Computed values

compound; symmetry; method; H Bader charge [e]
cubic K2SiH6; Fm-3m; r2SCAN; -0.74
BaOsH8; I-4m2; r2SCAN; -0.28
orthorhombic CsMgH3; -; r2SCAN; -0.81
KTcCuH9; Amm2; r2SCAN; -0.25